Within RPBE//r²SCAN+rVV10, the reaction O-SiHMe2* + H → O-SiHMe(CH2)* + H2 (hydrogen abstraction by a radical; following O-H* + SiH2Me2 → O-SiHMe2* + H2; the grafted Si is bonded to one O of the surface) on hydroxylated α-cristobalite SiO2(101) (single silanols, 4.9 OH/nm²) (1.63 nm² supercell) (remark: not checked against measurements; no other adsorption site was searched) is found to have an initial-state adsorption energy ΔE_ads (negative if energetically favourable) of 0.06 eV.
Within HSE06-D3(BJ)//r²SCAN+rVV10 with a CCSD(T) cluster correction, the etch step (*Ge)3GeCl + H2O(g) → (*Ge)3Ge(OH) + HCl(g) (H2O replacing Cl) on Cl/Ge(111) at a coverage of one Cl on every top-layer Ge atom (1.25 nm² surface cell) (remark: not checked against measurements) is found to have a binding energy of the reactant to the surface (negative if bound) of -0.11 eV, a net energy change from isolated reactants to isolated products of 0.54 eV, an energy change on forming the adsorbed products from the separated reactants of 0.30 eV and a desorption energy of the gas-phase product of 0.24 eV.
The reaction Si3H8(g) → SiH(SiH3)2* + H* (dissociative adsorption) at the two atoms of one dimer (bare Si and bare Si) on otherwise Cl-terminated Si(001)-(2×1) (2.36 nm² supercell) was studied in r²SCAN+rVV10 (remark: not checked against measurements), where its initial-state adsorption energy ΔE_ads (negative if energetically favourable) equals -0.76 eV and its final-state energy referenced to the separated reactants equals -2.59 eV.
The reaction O-H* + ZrCp(NMe2)3 → O-Zr(C5H5)(NMe2)2* + HNMe2 (first ligand exchange) on m-ZrO2(-111) surface hydroxylated with 4.5 bridge-bonded OH per nm² (1.33 nm² surface cell) was studied in ωB97M-V//r²SCAN+rVV10 (remark: not checked against measurements; a more strongly bound state lies off this path), where its binding energy before reaction (negative if bound) equals -1.57 eV.
The etch step (*N)2(*NH)SiBr + HF(g) → (*N)2(*NH)SiF + HBr(g) (HF replacing Br) on β-Si3N4(0001) with surface group densities of 6.0 nm⁻² for NH2 and 6.0 nm⁻² for NH (1.50 nm² surface cell) was studied in HSE06-D3(BJ)//r²SCAN+rVV10 (remark: not checked against measurements), where its binding energy of the reactant to the surface (negative if bound) equals -0.68 eV, its net energy change from isolated reactants to isolated products equals -0.39 eV, its energy change on forming the adsorbed products from the separated reactants equals -0.78 eV and its desorption energy of the gas-phase product equals 0.39 eV.
Within RPBE//r²SCAN+rVV10, the reaction CCTBA → CO* + C11H10Co2O5* (dissociative adsorption) on bare (0001)-oriented α-Al2O3 substrate (1.37 nm² surface cell) (remark: not checked against measurements; a more strongly bound state lies off this path) is found to have a binding energy before reaction (negative if bound) of 0.05 eV.
Within r²SCAN+rVV10, the ligand transfer F* + AlCl(CH3)2 → Cl* + AlF(CH3)2, which hands Cl to the added Hf atom (originally bonded to 6 F) on HfF4(100) with a single HfF4 unit added (1.52 nm² surface cell) (remark: not checked against measurements) is found to have an initial-state adsorption energy E_ads (negative values indicate binding) of -1.71 eV, an energy of reaction between the separated reactants and the separated products of 0.04 eV, an energy of the adsorbed product state with respect to the separated reactants of -1.94 eV and a product desorption energy of 1.98 eV.
Within r²SCAN+rVV10, the etch step CH3Cl(g) → CH3 (on 1 O) + Cl (on 1 Mg) (CH3Cl breaking its C-Cl bond) on bare MgO(100) slab (1.41 nm² surface cell) (remark: not checked against measurements) is found to have a binding energy of the reactant to the surface (negative if bound) of -0.40 eV and a relative energy of the product (separated reactants = 0) of -0.38 eV.
The etch step *NH + HF(g) → F (on 1 Al) + *NH-H (HF splitting its H-F bond; once the site has reacted with 1 HF) on clean (10-10) surface of AlN (0.93 nm² surface cell) was studied in ωB97M-V//r²SCAN+rVV10 (remark: not checked against measurements), where its initial-state adsorption energy E_ads (negative values indicate binding) equals -1.40 eV and its energy of reaction, separated reactants to product equals -2.55 eV.
The reaction Ge2H6(g) → GeH3* + GeH3* (dissociative adsorption; GeH3 goes to the Ge atom and GeH3 to the Si atom) at the two atoms of one dimer (bare Ge and bare Si) on otherwise H-terminated Ge(001)-(2×1) (2.56 nm² surface cell) was studied in HSE06-D3(BJ)//r²SCAN+rVV10 with a ωB97M-V cluster correction (remark: not checked against measurements), where its binding energy before reaction (negative if bound) equals -0.72 eV.
Within r²SCAN+rVV10, the reaction MoO2Cl2 → MoO2Cl* + Cl* (dissociative adsorption) on clean (111) surface of Ag (1.15 nm² surface cell) (remark: not checked against measurements) is found to have a binding energy before reaction (negative if bound) of -0.96 eV and a product energy referenced to the separated reactants of -0.98 eV.
The reaction O-H* + SiMe3(NMe2) → O-SiMe3* + HNMe2 (first ligand exchange) on amorphous HfO2 with a surface OH concentration of 6.7 per nm² (1.19 nm² surface cell) was studied in ωB97M-V//r²SCAN+rVV10 (remark: not checked against measurements; one patch of a glass that a learned potential made), where its binding energy before reaction (negative if bound) equals -1.15 eV, its E(separated products) − E(separated reactants) equals -0.82 eV, its energy of the separated products relative to the separated reactants, at the best site found equals -1.03 eV, its pre-desorption reaction energy, from separated reactants to adsorbed products equals -1.53 eV and its desorption energy of the gaseous product equals 0.71 eV.
The reaction O-H* + InMe2(dmp) → O-InMe(dmp)* + CH4 (first ligand exchange; dmp = 3-dimethylaminopropyl) on hydroxyl-covered β-Ga2O3(010) surface bearing 5.8 terminal and 5.8 bridging OH groups nm⁻² (1.37 nm² surface cell) was studied in r²SCAN+rVV10 (remark: not checked against measurements), where its binding energy before reaction (negative if bound) equals -0.95 eV and its energy of the separated products relative to the separated reactants, at the best site found equals -1.79 eV.
Within HSE06-D3(BJ)//r²SCAN+rVV10, the reaction C3H8(g) → CH(CH3)2* + H* (dissociative adsorption) at two neighbouring top atoms (bare C and bare C) on 4H-SiC(000-1) that is otherwise covered with H (0.98 nm² surface cell) (remark: not checked against measurements) is found to have a binding energy before reaction (negative if bound) of -0.40 eV and a product energy referenced to the separated reactants of -3.23 eV.
The etch step HCl(g) → Cl (on 3 Re) + H (on 3 Re) (HCl breaking its H-Cl bond) on clean Re(0001) slab (1.05 nm² surface cell) was studied in r²SCAN+rVV10 (remark: not checked against measurements), where its initial-state adsorption energy E_ads (negative values indicate binding) equals -0.40 eV and its energy of reaction, separated reactants to product equals -2.58 eV.
Within ωB97M-V//r²SCAN+rVV10, the ligand transfer O* + NbCl5 → O-NbCl4* + Cl*, which hands Cl to a top Zn atom (originally bonded to 3 O) on wurtzite-type ZnO(10-10), clean surface (1.34 nm² surface cell) (remark: not checked against measurements) is found to have an initial-state adsorption energy E_ads (negative values indicate binding) of -4.13 eV, an energy of reaction, separated reactants to product of -4.38 eV and a product energy relative to the isolated reactants, at the most favourable site found of -4.36 eV.
The reaction O-SiH2I* + H2O → O-SiH2(OH)* + HI (co-reactant's ligand exchange; following O-H* + SiH2I2 → O-SiH2I* + HI; the grafted Si is bonded to one O of the surface) on amorphous InGaZnO4 with a surface OH concentration of 6.9 per nm² (1.16 nm² surface cell) was studied in RPBE//r²SCAN+rVV10 (remark: not checked against measurements; one patch of a glass that a learned potential made), where its binding energy before reaction (negative if bound) equals -0.68 eV, its E(separated products) − E(separated reactants) equals -0.28 eV, its energy of the separated products relative to the separated reactants, at the best site found equals -0.61 eV, its pre-desorption reaction energy, from separated reactants to adsorbed products equals -0.20 eV and its desorption energy of the gaseous product equals -0.08 eV.
Within r²SCAN+rVV10, the reaction Zn(CH3)2(g) + H* → ZnCH3* + CH4(g) (exchange with a surface group; the molecule's C atom bonds to the surface group's H atom, and the rest of the molecule stays on the surface) at a surface P atom on H-covered, 2×2-reconstructed In0.5Ga0.5P(001) surface (each dimer carrying one hydrogen atom, supercell area 1.28 nm²) (remark: not checked against measurements; one random arrangement of the alloy) is found to have a binding energy before reaction (negative if bound) of -0.62 eV, an E(separated products) − E(separated reactants) of -1.21 eV, a pre-desorption reaction energy, from separated reactants to adsorbed products of -1.34 eV and a desorption energy of the gaseous product of 0.12 eV.